Computed values

rhombohedral Ag1 Br6 Cu1 Ir1 [R3], under biaxial strain of +1.2% in the (0001) plane by r2SCAN+D3(BJ) → strain normal to the (0001) plane -1.153 %
orthorhombic Bi1 Co2 O8 Sb1 [Immm] by PBEsol (remark: without LO-TO splitting) → highest zone-center phonon 700 cm⁻¹
rhombohedral Sn2 Te6 Ti1 [R$\bar{3}$], R3-type order, 67% pairs of dissimilar atoms by r2SCAN+D3(BJ) → volume 31 Å³ per atom
Sr2ZrSnO6 [Fm-3m] by HISS → electron effective mass 0.38 electron masses